DFT results

Task: estimate the r²SCAN+D3(BJ)-ATM result for AgGaI4 in #82 (pressure: 3 GPa) (remark: without LO-TO splitting).
Answer: highest zone-center phonon 228 cm⁻¹

Task: estimate the PBEsol result for CaHg2 in #74 (remark: without LO-TO splitting).
Answer: highest zone-center phonon 205 cm⁻¹

Task: estimate the HSE06 result for Co2SbAsS2 in #4 (uniaxially strained by +2% along [001]).
Answer: theoretical band gap 1.47 eV

Q: What does r2SCAN give for Sc2InAlN4 in Pm (-1% uniaxial strain along [010]) (remark: without LO-TO splitting)?
A: The highest zone-center phonon is 681 cm⁻¹.

Task: estimate the HSE06 result for GdIr2Ga2 in #139.
Answer: bulk modulus 143 GPa

Task: estimate the PBEsol result for ZrRh2 in #194 (remark: without LO-TO splitting).
Answer: highest zone-center phonon 214 cm⁻¹

Q: What does r²SCAN+rVV10 give for ReWSe2Te2 in #156 (remark: without LO-TO splitting)?
A: The highest zone-center phonon is 278 cm⁻¹.

Q: What does MEAM (force field) give for NiAl3 in #12 (remark: doubtful: it relaxed to a cell whose proportions differ from the given one's by over 8%)?
A: The lowest optical phonon at the zone centre (negative if imaginary) is 157.1 cm⁻¹.

Q: What does HSE06 give for ordered Na0.5Li1.5BeS2 in #8 (pressure: 2 GPa) (remark: without LO-TO splitting)?
A: The highest zone-center phonon is 626 cm⁻¹.

Task: estimate the r2SCAN result for Nb2ZnC in #194 ((10-10)-plane biaxial strain: -1%).
Answer: lowest optical phonon at the zone centre (negative if imaginary) 70.54 cm⁻¹

Q: What does PBEsol give for ordered Ga0.5Sc0.5N in #12?
A: The formation energy is -1.05 eV per atom.

Task: estimate the LDA result for ordered In0.5Ga0.5P0.25Sb0.75 in #8 (pressure: 1.5 GPa) (remark: doubtful: the gap is so narrow that the bands may be crossed or inverted).
Answer: theoretical smallest direct gap 0.105 eV

Task: estimate the PBEsol result for ordered CaHf0.5Zr0.5Sb0.5P1.5 in #6 (remark: without LO-TO splitting).
Answer: highest zone-center phonon 319 cm⁻¹

Q: What does PBEsol give for CdTa2O6 in C2/m?
A: The volume is 13.3 Å³ per atom.

Task: estimate the HISS result for InPb in #70.
Answer: theoretical band gap 0.00 eV
In the lab, InPb (phase not stated) shows a band gap of 0 eV (a metal, no gap).

Task: estimate the r2SCAN result for ordered PbS0.25Se0.5Te0.25 in #10.
Answer: volume 30.1 Å³ per atom

Q: What does GFN1-xTB (tight binding) give for ordered Ga0.25Al0.75As0.5P0.25Sb0.25 in #6 ((001)-plane biaxial strain: +1%)?
A: The volume is 23.2 Å³ per atom.

Task: estimate the PET-OMat-S (machine-learned potential) result for CsCaP in P4/nmm (remark: without LO-TO splitting).
Answer: highest zone-center phonon 232 cm⁻¹

Task: estimate the r2SCAN result for Ru3Pt2Ni in #123 (+1.5% (100) biaxial strain, out-of-plane dimension fixed).
Answer: lowest optical phonon at the zone centre (negative if imaginary) 81.59 cm⁻¹

Q: What does HSE06 give for Mg2Ti4CN in #164?
A: The theoretical band gap is 0.00 eV.

Task: estimate the HSE12 result for ScTaO4 in #14.
Answer: theoretical smallest direct gap 4.590 eV

Q: What does PBEsol give for CaY2Au3 in #123?
A: The density of states within about 0.4 eV of the Fermi level is 0.614 states/eV per atom.

Task: estimate the HSE06+BSE result for K3ClBr2 in #164.
Answer: binding energy of the lowest direct exciton 1.122 eV, energy of the lowest bright exciton 4.495 eV and refractive index at 589 nm with excitons 1.754

Task: estimate the PET-OMAD-S (machine-learned potential) result for Rb2K2BeAsP in #160.
Answer: formation energy -0.36 eV per atom